Simulation summary

| crystal | space group | case | method | remark | result |
|---|---|---|---|---|---|
| water attack on a SiF3-CH2Si(OH)3 cluster representing SiC or SiCO with Si–C bond rupture in aqueous medium | - | pure water, 3 explicit water molecules added, via the associative pathway | ωB97M-V/C-PCM//B3LYP-D4 | this method missed its lab check | relative Gibbs energy of the pre-reactive complex (25 °C, separated reactants as zero) 11.3 kJ/mol; Gibbs free energy of the intermediate (adduct) relative to the separated reactants at 25 °C 25.6 kJ/mol; second transition-state free energy at 25 °C for silicon–carbon bond cleavage with 2 hydrogen transfers, referenced to infinitely separated reactants 164.4 kJ/mol; ΔG of the product complex vs. separated reactants (25 °C) -70.9 kJ/mol |
| bromellite (beryllium monoxide) | - | Bi_Be center | r2SCAN with HSE06 band edges | a charge may not be stable | lowest stable charge state -5 e |
| tetragonal P42/nmc ZrO2 co-doped with La on 3.12% of cation sites and Cl on 1.56% of anion sites | - | no applied stress, one SQS realization with cell contents Zr31LaO63Cl | HSE06 on r2SCAN+rVV10 geometries | the same calculation in r2SCAN+rVV10 missed its lab check | ΔE vs. Pca2_1 37.3 meV per formula unit |
| CuCl(110) | - | reaction Cu* + Cl* + CNCH3(g) → Cu vacancy + CuCl(CNCH3)(g) at a top Cu atom (originally bonded to 3 Cl), 1.60 nm² cell | RPBE//r2SCAN+rVV10 | not checked against measurements; the whole slab distorted, so it may not be the real surface | ΔE_overall per atom removed -0.73 eV |
| Si (elemental silicon) | - | Zn_Si–Sb_Si center, total magnetic moment 1 μB for q = 0 and 0 μB for q = -1 | hybrid DFT (HSE06) | such values missed their lab check | emission linewidth at 0 K for electron capture by the 0 charge state 0.15 eV |
| bond-breaking step CH3CH(CH3)OH* → CH3C(CH3)OH* + hydrogen adatom on iridium (111) with a preadsorbed PF3 density of 2.9 nm⁻² | - | slab area 1.03 × 10⁻¹⁴ cm² per cell | harmonic transition-state theory on rev-vdW-DF2 | this method missed its lab check on clean surfaces' barriers; any barrier to entering the layer is left out; may be too fast, as any rise to the separated fragments isn't counted | log10(reaction probability per collision from the gas) at 300 °C, site blocking by the layer ignored -0.8 |
| amorphous In-Ga-Zn-O (In:Ga:Zn = 3:1:1) | - | In atom (with a share of the trapped electrons; neighbours O at 2.15, 2.20, 2.24, 2.27 and 2.44 Å; nearest metal In at 2.93 Å; 1.95 Å from the defect) at an O vacancy (charge 0; the missing O was bonded to 3 In and 1 Zn; nearest metals In at 2.0 Å, In at 2.1 Å, Zn at 2.5 Å, In at 2.7 Å and Zn at 2.9 Å) | DFT (r2SCAN) | such values missed their lab check, which had only other elements; a learned potential made the glass; it may ionize in a larger cell | ¹¹⁵In nuclear quadrupole coupling constant (C_Q) -107 MHz; EFG asymmetry parameter η 0.83 |
| rutile tin(IV) oxide | P4_2/mnm, No. 136 | In_Sn–In_Sn center, ground-state configuration in each charge state | DD-r2SCAN | the pair may not be bound; not checked against measurements | relaxation volume for q = -2, E_F at the VBM 9.9 Å^3; relaxation volume in charge state -2 with the Fermi level at the conduction band minimum -7.3 Å^3; sensitivity of the defect formation energy to biaxial tensile strain in the (001) plane, charge state -2, electron chemical potential at the VBM -162 meV/%; formation energy change per unit tensile strain under [100] uniaxial stress, q = -2, E_F at the valence band maximum -32 meV/% |